alpha-alumina (R-3c), complex formed by nitrogen incorporated on the oxygen sublattice and carbon incorporated on the oxygen sublattice, charge +2, spin 1/2, about C1 symmetry, nucleus: Al with 4 O at 1.78 to 2.06 Å, 1 N at 1.97 Å and 1 C at 2.14 Å, 2.14 Å from the atom with the most spin by DD-PBE0 on HSE06 geometries → quadrupole coupling eQVzz/h of ²⁷Al -7.72 MHz, net spin on the atom (in its Voronoi cell) 0.038 electrons